bare Ru(0001), reaction Ru(C6H6)(chd) → C12H13Ru* + H* (by C-H scission; Ru(C6H6)(chd) = (benzene)(1,3-cyclohexadiene)ruthenium) at a full inhibitor layer of (dimethylamino)trimethylsilane (bound by SiMe3(NMe2) → SiC5H14N* + ½ H2; 1.9 per nm²), less one molecule per cell,, 1.57 nm² cell by rev-vdW-DF2//r2SCAN+rVV10 (remark: not checked against measurements) → final-state energy with products adsorbed, relative to reactants at infinite separation -1.90 eV
splitting of surface-bound Si(CH3)3(N(CH3)2) into surface-bound Si(CH3)3 and N(CH3)2 fragments on the (110) face of molybdenum by rev-vdW-DF2 (remark: not checked against measurements) → energy change of the surface reaction, each species adsorbed on its own -1.07 eV